Simulation summary

Task: estimate the DFT-r2SCAN result for Pt on Si's site in 3C-SiC (F-43m) (charge +1, 1 unpaired electron) (remark: rough, as its electronic state depends on the k-points; sensitive to a small gap between the defect's levels).
Answer: force constant k of the Pt–C stretch (3 nearest C atoms) 9.3 eV/Å² and Pt–C stretching force constant for the 4th nearest C atom 7.2 eV/Å²